MoVSe4 in P-6m2
functional: DFT-LDA
total magnetic moment per atom: 0.1 μB per atom

Mn2Fe2CoNi3 in P4mm, no. 99
functional: DFT (PBEsol)
remark: doubtful
total magnetic moment per atom: 1.0 μB per atom

Pb2MnSb6O18 in R3m, no. 160
functional: PBE+U
total magnetic moment per atom: 0.2 μB per atom

SrCaZrFeO6 in F-43m
functional: DFT (PBE)
total magnetic moment per atom: 0.2 μB per atom

CsCl-type TiAu
functional: r2SCAN meta-GGA
total magnetic moment per atom: 0.5 μB per atom

Fe3CoNi3 in Cm, no. 8
functional: r2SCAN meta-GGA
total magnetic moment per atom: 1.7 μB per atom

MnCoAs in P4/nmm, no. 129
functional: DFT (PBE)
total magnetic moment per atom: 1.1 μB per atom

CoNi2Cu in P2/m, no. 10, -3.6% biaxial strain in the (010) plane, other dimensions held
functional: DFT-LDA
total magnetic moment per atom: 0.7 μB per atom

NiAlF5 in C2/m, no. 12, +1.6% biaxial strain in the (001) plane, other dimensions held
functional: r2SCAN meta-GGA
total magnetic moment per atom: 0.0 μB per atom

AlBiFe2O6 in R3
functional: DFT (PBE)
total magnetic moment per atom: 0.0 μB per atom

Mn2SeTe in P-6m2, no. 187
functional: rev-vdW-DF2
total magnetic moment per atom: 0.0 μB per atom

TaNb2MoCo8 in P3m1, no. 156
functional: DFT (PBE)
total magnetic moment per atom: 0.5 μB per atom

Fe2ScIn3S8 in R-3m, +1.5% biaxial strain in the (0001) plane
functional: r2SCAN meta-GGA
total magnetic moment per atom: 0.6 μB per atom

CoInNi in P3m1, no. 156, on the lattice of CoAgNi
functional: vdW-DF-cx
total magnetic moment per atom: 0.0 μB per atom

BiFeO3 in R3m, no. 160
functional: r2SCAN meta-GGA
total magnetic moment per atom: 0.9 μB per atom
measured: BiFeO3 (perovskite): saturation moment per atom = 0.01 μB (in a saturating field, 5 K, weak ferromagnetism of canted antiferromagnet, epitaxial film, SQUID magnetometry)

Eu2PtNi4B3 in P4/mbm
functional: PBE+U
total magnetic moment per atom: 1.4 μB per atom

Mn2SSe in P3m1, no. 156
functional: DFT (PBE)
total magnetic moment per atom: 2.5 μB per atom

CoAl2 in P-3m1, at 8 GPa
functional: DFT (PBEsol)
total magnetic moment per atom: 0.1 μB per atom

AuMn in Pm-3m, no. 221
functional: DFT (PBEsol)
total magnetic moment per atom: 0.0 μB per atom

V2SSe3 in P3m1, no. 156, +2% biaxial strain in the (0001) plane
functional: HSE06 hybrid DFT
total magnetic moment per atom: 0.3 μB per atom

C15 HfCo2
functional: optB88-vdW
total magnetic moment per atom: 0.2 μB per atom

Cs2MnSe2 in Ibam, no. 72
functional: r2SCAN meta-GGA
total magnetic moment per atom: 1.0 μB per atom

FePt3Ni2 in Pmmm, no. 47, +1.5% biaxial strain in the (001) plane, other dimensions held
functional: DFT (PBE)
total magnetic moment per atom: 0.9 μB per atom

Pb2V2Te5 in P-3m1, no. 164
functional: rVV10
total magnetic moment per atom: 0.5 μB per atom

Ca3MnO4 in C2/m, no. 12
functional: DFT (PBEsol)
total magnetic moment per atom: 0.6 μB per atom

RbFeCl3 in P63/mmc, no. 194, +2% biaxial strain in the (0001) plane
functional: DFT (PBEsol)
total magnetic moment per atom: 0.8 μB per atom

Bi2FeGaO6 in R3, no. 146
functional: r2SCAN meta-GGA
total magnetic moment per atom: 0.5 μB per atom

CoAl in R-3m, no. 166, -1% biaxial strain in the (0001) plane
functional: LDA (VWN)
total magnetic moment per atom: 0.0 μB per atom

Co9PtNi2 in P4/mmm, no. 123, +4.5% biaxial strain in the (001) plane
functional: DFT-LDA
total magnetic moment per atom: 1.4 μB per atom

CoSb2Te4, two-dimensional structure
functional: DFT (PBEsol)
total magnetic moment per atom: 0.2 μB per atom

MnCoPt3Pd3 in P-4m2, no. 115
functional: r2SCAN meta-GGA
total magnetic moment per atom: 1.0 μB per atom

CrNbN2 in P-6m2, no. 187, spins ferromagnetic
functional: r2SCAN+rVV10
total magnetic moment per atom: 0.2 μB per atom